Computed values

r²SCAN+U predicts that Co$_{3}$Cu$_{3}$O$_{12}$Te$_{2}$ in I2$_{1}$3 has an average volume of copper atoms by Bader partitioning of 9.8 Å^3, an average volume of cobalt atoms by Bader partitioning of 10.1 Å^3, an average volume of tellurium atoms by Bader partitioning of 8.8 Å^3 and an average volume of oxygen atoms by Bader partitioning of 11.9 Å^3.
r²SCAN gives NaCaPO4 in Cmcm an average volume of sodium atoms by Bader partitioning of 8.5 Å^3, an average volume of calcium atoms by Bader partitioning of 11.8 Å^3, an average volume of phosphorus atoms by Bader partitioning of 2.8 Å^3 and an average volume of oxygen atoms by Bader partitioning of 16.2 Å^3.
r²SCAN+rVV10 gives Ba3AgUS6 in R-3c an average volume of silver atoms by Bader partitioning of 22.0 Å^3, an average volume of barium atoms by Bader partitioning of 26.7 Å^3, an average volume of uranium atoms by Bader partitioning of 17.5 Å^3 and an average volume of sulfur atoms by Bader partitioning of 29.9 Å^3.
r²SCAN+rVV10 gives C$_{14}$H$_{14}$Br$_{2}$NbO$_{4}$ in C2/c an average volume of niobium atoms by Bader partitioning of 13.0 Å^3, an average volume of hydrogen atoms by Bader partitioning of 5.9 Å^3, an average volume of carbon atoms by Bader partitioning of 9.1 Å^3, an average volume of oxygen atoms by Bader partitioning of 15.5 Å^3 and an average volume of bromine atoms by Bader partitioning of 39.9 Å^3.
r²SCAN gives Sb$_{7}$SnZr$_{4}$ in Pm an average volume of zirconium atoms by Bader partitioning of 15.8 Å^3, an average volume of tin atoms by Bader partitioning of 24.5 Å^3 and an average volume of antimony atoms by Bader partitioning of 28.9 Å^3.
r²SCAN+U predicts that NiO$_{6}$RuSr in C2 has an average volume of strontium atoms by Bader partitioning of 17.5 Å^3, an average volume of nickel atoms by Bader partitioning of 6.6 Å^3, an average volume of ruthenium atoms by Bader partitioning of 9.4 Å^3 and an average volume of oxygen atoms by Bader partitioning of 13.8 Å^3.
r²SCAN gives CuZn$_{2}$ in Cmcm an average volume of copper atoms by Bader partitioning of 13.0 Å^3 and an average volume of zinc atoms by Bader partitioning of 12.9 Å^3.
r²SCAN+rVV10 gives Ba$_{6}$NP$_{3}$ in R$\bar{3}$ an average volume of barium atoms by Bader partitioning of 32.4 Å^3, an average volume of phosphorus atoms by Bader partitioning of 48.7 Å^3 and an average volume of nitrogen atoms by Bader partitioning of 22.5 Å^3.
r²SCAN gives Se$_{4}$Tc$_{2}$V in P1 an average volume of vanadium atoms by Bader partitioning of 9.4 Å^3, an average volume of technetium atoms by Bader partitioning of 14.1 Å^3 and an average volume of selenium atoms by Bader partitioning of 27.5 Å^3.
r²SCAN+rVV10 gives AgAl$_{5}$Se$_{8}$ in P$\bar{4}$2m an average volume of silver atoms by Bader partitioning of 23.2 Å^3, an average volume of aluminum atoms by Bader partitioning of 6.4 Å^3 and an average volume of selenium atoms by Bader partitioning of 35.9 Å^3.
r²SCAN predicts that Ta2CrRh in P4/mmm has an average volume of tantalum atoms by Bader partitioning of 14.9 Å^3, an average volume of chromium atoms by Bader partitioning of 12.6 Å^3 and an average volume of rhodium atoms by Bader partitioning of 18.4 Å^3.
r²SCAN predicts that La2PdAl7 in I41md has an average volume of lanthanum atoms by Bader partitioning of 23.3 Å^3, an average volume of palladium atoms by Bader partitioning of 32.0 Å^3 and an average volume of aluminum atoms by Bader partitioning of 18.4 Å^3.
r²SCAN+rVV10 predicts that InSb in P42/mnm has an average volume of indium atoms by Bader partitioning of 28.6 Å^3 and an average volume of antimony atoms by Bader partitioning of 44.4 Å^3.
r²SCAN gives C$_{4}$Dy$_{4}$Ni$_{13}$ in Cmmm an average volume of dysprosium atoms by Bader partitioning of 15.1 Å^3, an average volume of nickel atoms by Bader partitioning of 12.8 Å^3 and an average volume of carbon atoms by Bader partitioning of 9.3 Å^3.
r²SCAN+rVV10 predicts that K$_{2}$MgTe$_{2}$ in Ibam has an average volume of potassium atoms by Bader partitioning of 24.2 Å^3, an average volume of magnesium atoms by Bader partitioning of 7.2 Å^3 and an average volume of tellurium atoms by Bader partitioning of 64.4 Å^3.
r²SCAN predicts that CrHf$_{2}$In in P4/mmm has an average volume of hafnium atoms by Bader partitioning of 16.9 Å^3, an average volume of chromium atoms by Bader partitioning of 17.4 Å^3 and an average volume of indium atoms by Bader partitioning of 24.8 Å^3.
r²SCAN gives AgTi$_{3}$ in P4/nmm an average volume of titanium atoms by Bader partitioning of 16.4 Å^3 and an average volume of silver atoms by Bader partitioning of 19.6 Å^3.
r²SCAN gives Al$_{2}$MnPt$_{9}$ in P4/mmm an average volume of manganese atoms by Bader partitioning of 9.6 Å^3, an average volume of platinum atoms by Bader partitioning of 17.5 Å^3 and an average volume of aluminum atoms by Bader partitioning of 5.1 Å^3.
r²SCAN gives Ir$_{2}$Sc in P6$_{3}$/mmc an average volume of scandium atoms by Bader partitioning of 10.6 Å^3 and an average volume of iridium atoms by Bader partitioning of 19.5 Å^3.
r²SCAN predicts that Au$_{2}$Ba$_{2}$In$_{3}$ in C2/m has an average volume of barium atoms by Bader partitioning of 29.2 Å^3, an average volume of gold atoms by Bader partitioning of 29.9 Å^3 and an average volume of indium atoms by Bader partitioning of 28.2 Å^3.
r²SCAN predicts that FeRuZr$_{2}$ in P4/mmm has an average volume of zirconium atoms by Bader partitioning of 13.7 Å^3, an average volume of iron atoms by Bader partitioning of 17.9 Å^3 and an average volume of ruthenium atoms by Bader partitioning of 21.7 Å^3.
r²SCAN predicts that N$_{5}$Ti$_{6}$ in C2/m has an average volume of titanium atoms by Bader partitioning of 9.4 Å^3 and an average volume of nitrogen atoms by Bader partitioning of 11.4 Å^3.
r²SCAN+U predicts that FMn$_{2}$O$_{3}$ in Imma has an average volume of manganese atoms by Bader partitioning of 7.2 Å^3, an average volume of oxygen atoms by Bader partitioning of 11.6 Å^3 and an average volume of fluorine atoms by Bader partitioning of 10.8 Å^3.
r²SCAN gives AtHO$_{4}$Zn in Cc an average volume of zinc atoms by Bader partitioning of 11.0 Å^3, an average volume of astatine atoms by Bader partitioning of 16.7 Å^3, an average volume of oxygen atoms by Bader partitioning of 17.1 Å^3 and an average volume of hydrogen atoms by Bader partitioning of 2.8 Å^3.
r²SCAN predicts that KNb$_{5}$O$_{13}$ in Pbcm has an average volume of potassium atoms by Bader partitioning of 20.3 Å^3, an average volume of niobium atoms by Bader partitioning of 9.2 Å^3 and an average volume of oxygen atoms by Bader partitioning of 14.4 Å^3.
r²SCAN predicts that BaCa$_{3}$Cu in Pm$\bar{3}$m has an average volume of barium atoms by Bader partitioning of 47.2 Å^3, an average volume of calcium atoms by Bader partitioning of 25.4 Å^3 and an average volume of copper atoms by Bader partitioning of 76.2 Å^3.
r²SCAN+rVV10 gives AuSrTe$_{3}$Y in Cmcm an average volume of strontium atoms by Bader partitioning of 20.4 Å^3, an average volume of yttrium atoms by Bader partitioning of 16.2 Å^3, an average volume of gold atoms by Bader partitioning of 25.9 Å^3 and an average volume of tellurium atoms by Bader partitioning of 39.5 Å^3.
r²SCAN+U gives Cr$_{2}$O$_{8}$TaZr in Cmmm an average volume of chromium atoms by Bader partitioning of 7.5 Å^3, an average volume of zirconium atoms by Bader partitioning of 9.9 Å^3, an average volume of tantalum atoms by Bader partitioning of 8.9 Å^3 and an average volume of oxygen atoms by Bader partitioning of 12.3 Å^3.
r²SCAN gives Sr2PtSn6 in Amm2 an average volume of strontium atoms by Bader partitioning of 20.4 Å^3, an average volume of platinum atoms by Bader partitioning of 27.8 Å^3 and an average volume of tin atoms by Bader partitioning of 32.0 Å^3.
r²SCAN gives GeO$_{6}$RhSb in P$\bar{3}$1c an average volume of rhodium atoms by Bader partitioning of 12.3 Å^3, an average volume of germanium atoms by Bader partitioning of 6.0 Å^3, an average volume of antimony atoms by Bader partitioning of 8.9 Å^3 and an average volume of oxygen atoms by Bader partitioning of 11.1 Å^3.
r²SCAN+rVV10 gives LiAgCu2Br4 in I-42m an average volume of lithium atoms by Bader partitioning of 3.8 Å^3, an average volume of silver atoms by Bader partitioning of 24.0 Å^3, an average volume of copper atoms by Bader partitioning of 15.8 Å^3 and an average volume of bromine atoms by Bader partitioning of 33.8 Å^3.
r²SCAN gives IrO$_{4}$Rb$_{2}$Tl in I$\bar{4}$m2 an average volume of rubidium atoms by Bader partitioning of 23.9 Å^3, an average volume of thallium atoms by Bader partitioning of 27.3 Å^3, an average volume of iridium atoms by Bader partitioning of 19.0 Å^3 and an average volume of oxygen atoms by Bader partitioning of 15.2 Å^3.